Computed values

AlI adsorbed on Mo(321) / rev-vdW-DF2 / shortest Al-Mo distance (adsorbate Al, surface Mo) 2.58 angstrom / shortest I-Mo distance (adsorbate I, surface Mo) 2.90 angstrom / intramolecular Al–I bond length of the adsorbed species 2.82 angstrom